Computed values

r2SCAN+U predicts that hexagonal Sr2MnFeO6 (P6_3/mmc, #194) has a density of 5.49 g/cm³, an energy above competing phases of 9 meV/atom and a states at Fermi level of 0.08 per eV per atom.

r2SCAN+rVV10 gives the (001) surface of La2Th3N5 (I4/mmm) a work function of 2.4 eV.

r2SCAN meta-GGA predicts that tetragonal NdRh2In7 (P4/mmm, #123) has an energy of formation of -0.5 eV per atom.

VASP (PBEsol with hybrid band edges) gives BAs, doped with 10^18.65 cm⁻³ Be, grown at 900 °C with anion share 0.24 a log10 of the holes per cm³ of 18.65, an acceptor level of 0.0474 eV, a log10 of the solubility per cm³ of 19.22 and a supersaturation of -0.269 eV.

HSE06 hybrid DFT gives rhombohedral KScO2 (R-3m, #166) a computed band gap of 5.4 eV.

HSE06 hybrid DFT gives tetragonal Rb4ThO4 (P-42_1c, #114) a computed band gap of 3.4 eV.

Our DFT code (PBEsol) gives SiO2: α-quartz with 1 N and 1 O added, in charge state −2, structure 5c9a3c an energy from the start of -0.29 eV.

r2SCAN meta-GGA gives GaHf11N12 (P-3m1) a volume of 12 Å³ per atom.

r2SCAN+rVV10 gives the (11-1) surface of monoclinic Cs2SnO2 (P2_1/c, #14) a surface energy of 0.3 J/m².

HSE06+D3 predicts that trigonal Bi2Zn5Si4F36 (P-3, #147) has a net moment of 0.0 μB per atom.

learned potential, on a structure that it relaxed and DFT didn't gives the (001) surface of PrNiAs2 (P21/m) an adsorption energy of C by a learned potential, which relaxed the structure of 2.69 eV, an adsorption energy of CH3 by a learned potential, which relaxed the structure of 0.47 eV and an adsorption energy of C less that of CH3 by a learned potential, which relaxed the structure of 2.22 eV.

VASP (PBE) gives the Pd epilayer grown at 0.003 monolayers/s on a +2%-strained Pd(100) substrate held at 350 K a terrace barrier of 0.761 eV, a descent barrier of 0.899 eV, a log10 of the islands per cm² of 12.79, a seed left bare at 1 ML of 30.2 % and an atoms swapped into the seed of 0.0 %.

PET-MAD, by classical dynamics predicts that monoclinic SrPbGaF7 (C2/m, #12) (element: F, temperature: 800, vacancies: 0) (remark: an upper limit) has a log10 of F's tracer diffusion coefficient (or its upper limit) at 800 K in the perfect crystal, in dynamics under a universal potential of -8.30 cm²/s and a log10 of F's ionic conductivity (or its upper limit) at 800 K in the perfect crystal, in dynamics under a universal potential of -3.28 S/cm.

r2SCAN meta-GGA gives Rb2B9C2N7 (Amm2) a computed least direct gap of 1.66 eV.

r2SCAN meta-GGA gives Ti2Hg4N (P-3m1) an energy of formation of -0.6 eV per atom.

r2SCAN+rVV10 predicts that pyrite-type ZnO2 has a net moment of 0.0 μB per atom.